Simulation summary

Calculations on rhombohedral HfSn₃S₆Se₂ (R3̄m, #166) with evGW0@r2SCAN yield a theoretical energy band gap of 1.48 eV.
Calculations on KLaBaF6 (P3) with RS-DDH yield a theoretical min. direct gap of 11.53 eV.
With SevenNet-l3i5 (machine-learned potential), we obtain for rhombohedral YAl₂InO₆ (R3̄, #148) a ΔE_f of -2.63 eV atom⁻¹.
Calculations on ReMoSSe3 (P3m1) with rVV10 yield a DOS near E_F (about ±0.2 eV) of 0.586 states/eV per atom, a Voigt–Reuss–Hill shear modulus of 27.84 GPa, a Young's modulus E in the Hill approximation of 69.82 GPa, a C11 of 120.8 GPa, a C12 of 16.14 GPa and a C13 of 27.52 GPa.
Calculations on cubic YSn₃As₄ (Pm3̄m, #221) with r2SCAN yield an E_mix (ref. SnAs and YAs, both Fm3̄m) of 65.10 meV atom⁻¹.
With r2SCAN, we obtain for tetragonal HfSnO₄ (I4̄m2, #119) a total (electronic + ionic) dielectric constant of 10.1.
With optB88-vdW, we obtain for orthorhombic CuAlSSe (I2₁2₁2₁, #24) a theoretical min. direct gap of 1.300 eV.
Calculations on trigonal InAl₂PAs₂ (P3m1, #156) with r2SCAN0 yield a theoretical energy band gap of 2.42 eV.
Calculations on monoclinic CoSi (C2/m, #12) with PBEsol yield a longitudinal wave speed c_L in a polycrystal of 7.482 km/s, a transverse wave speed c_T in a polycrystalline solid of 4.055 km/s and an elastic Debye temperature θ_D of 613.2 K. In the lab, CoSi (B20, P213) shows a Debye temperature of 625 K (from elastic constants).
With PBEsol, we obtain for tetragonal NaK₂OCl (P4/mbm, #127) a lowest zone-center optical phonon frequency (negative if imaginary) of -26.09 cm⁻¹, an average high-frequency dielectric constant of 2.853 and an orientationally averaged refractive index in the long-wavelength limit of 1.689.
With HSE06, we obtain for B2NP (P-4m2) (+2% uniaxial strain along [001], other dimensions held) a theoretical min. direct gap of 1.534 eV.
With r2SCAN, we obtain for Ca2Cu4Te3Se (Cm) (at 6 GPa) a theoretical min. direct gap of 0.926 eV.